Within r²SCAN, Ca2 O2 Pb1 Sn1 Sr4 [P4/mmm, No. 123] is found to have a bulk modulus B of 51 GPa.
Within r2SCAN+U, Fe3 O8 Ti2 [Cmc21, No. 36] is found to have a bulk modulus B of 150 GPa.
Within r2SCAN+rVV10, B3 N3 S1 Sb2 Te2 [P321, No. 150] is found to have a bulk modulus B of 58 GPa.
Within r²SCAN, Ca1 In2 [Imma, No. 74] is found to have a bulk modulus B of 43 GPa.
Co3Si5 [I4/m] was studied in r²SCAN, where its bulk modulus B equals 211 GPa.
Within r²SCAN, Ni2 O7 Pb2 [Fd-3m, No. 227] is found to have a bulk modulus B of 189 GPa.
Within r²SCAN, As2 B1 Fe3 Mn3 [P-62m, No. 189] is found to have a bulk modulus B of 152 GPa.
Within r2SCAN+rVV10, Hg1 Li2 Si1 Te4 [I-4, No. 82] is found to have a bulk modulus B of 29 GPa.
Within r2SCAN+rVV10, ordered Sn0.8Ge0.2S2 [R-3m, No. 166] is found to have a bulk modulus B of 22 GPa.
Mn1 O3 Zn2 [Cm, No. 8] was studied in r2SCAN+U, where its bulk modulus B equals 138 GPa.
Be1 Fe2 Ir1 [P42/mmc, No. 131] was studied in r²SCAN, where its bulk modulus B equals 212 GPa.
lithium iron(III) pyrophosphate [P21, No. 4] was studied in r2SCAN+U, where its bulk modulus B equals 68 GPa.
Within r²SCAN, rhodium vanadate [P43, No. 78] is found to have a bulk modulus B of 154 GPa.
Within r²SCAN, Na2LiMnAs2 [Ibam] is found to have a bulk modulus B of 35 GPa.
Within GGA-PBEsol, ilmenite-type sodium niobate [R-3, No. 148] is found to have a bulk modulus B of 82 GPa. Experimentally, NaNbO3 (Pbcm) has a bulk modulus of 157.5 GPa (298 K).
Within r2SCAN+U, Cu1 Fe1 O5 Y2 [P31m, No. 157] is found to have a bulk modulus B of 140 GPa.